InSnTe3 [C2/m]
functional: r2SCAN+rVV10
density of states at the Fermi energy including spin-orbit interaction: 0.29 per eV per atom

NiAlTe [R3m]
functional: r2SCAN+rVV10
density of states at the Fermi energy including spin-orbit interaction: 0.21 per eV per atom

TiNiSb [F-43m]
functional: r2SCAN
density of states at the Fermi energy including spin-orbit interaction: 0.74 per eV per atom

Sr2MgOsO6 [I4/m]
functional: r2SCAN
density of states at the Fermi energy including spin-orbit interaction: 0.36 per eV per atom

Ca2IrO4 [Cmmm]
functional: r2SCAN
density of states at the Fermi energy including spin-orbit interaction: 0.22 per eV per atom
spin-orbit-corrected cohesive energy E_coh: 5.40 eV atom⁻¹

CrSi2-type TaGe2
functional: r2SCAN
density of states at the Fermi energy including spin-orbit interaction: 0.36 per eV per atom

In2NpF4 [P-1]
functional: r2SCAN+rVV10
density of states at the Fermi energy including spin-orbit interaction: 0.43 per eV per atom

AlB2-type YbB2
functional: r2SCAN
density of states at the Fermi energy including spin-orbit interaction: 2.02 per eV per atom

Pt2CrS6 [C2/m]
functional: r2SCAN+rVV10
density of states at the Fermi energy including spin-orbit interaction: 0.36 per eV per atom
spin-orbit-corrected cohesive energy E_coh: 4.21 eV atom⁻¹

TaSeS [R3m]
functional: r2SCAN+rVV10
density of states at the Fermi energy including spin-orbit interaction: 0.59 per eV per atom

TaS2 [R-3m]
functional: r2SCAN+rVV10
density of states at the Fermi energy including spin-orbit interaction: 0.51 per eV per atom
spin-orbit-corrected cohesive energy E_coh: 5.84 eV atom⁻¹
lab value: TaS2 (phase not stated): cohesive energy = 5.87 eV per atom

HfNb2Te2 [I4/mmm]
functional: r2SCAN+rVV10
density of states at the Fermi energy including spin-orbit interaction: 0.59 per eV per atom

Ta2CTeS [P3m1]
functional: r2SCAN+rVV10
density of states at the Fermi energy including spin-orbit interaction: 0.19 per eV per atom

HfCrP [Pnma]
functional: r2SCAN
density of states at the Fermi energy including spin-orbit interaction: 0.25 per eV per atom
spin-orbit-corrected cohesive energy E_coh: 5.25 eV atom⁻¹

Ti2WO6 [P-31m]
functional: r2SCAN
density of states at the Fermi energy including spin-orbit interaction: 0.29 per eV per atom
spin-orbit-corrected cohesive energy E_coh: 6.58 eV atom⁻¹

VTeS [R-3m]
functional: r2SCAN+rVV10
density of states at the Fermi energy including spin-orbit interaction: 0.33 per eV per atom